Simulation summary

According to vdW-DF2, TiF₄(ads) on TiN(111) with NH termination, one NH on every next nitrogen lattice site (coverage 1.08 per nm², intact) (remark: an idealized termination) has a shortest Ti(adsorbate)-N(surface) bond length of 2.03 angstrom.